formula & space group & case & theory & d$_{NN}$(Zn), bulk, q = +1 [angstrom] & net charge on the zinc atom from Löwdin population analysis, for the bulk defect with total charge +1 [e] & Hirshfeld magnetic moment of Zn in the bulk in charge state +1 [μB] \\
\hline
Si & Fd$\bar{3}$m & Zn interstitial at the vacancy-type Frank partial, Burgers vector 1/3⟨111⟩, line along ⟨110⟩, fault plane (111), core structure: 5/7 ring, with every atom fourfold, one defect per 15.4 Å of line & DFT-r2SCAN & 2.46 & 1.24 & 0.15 \\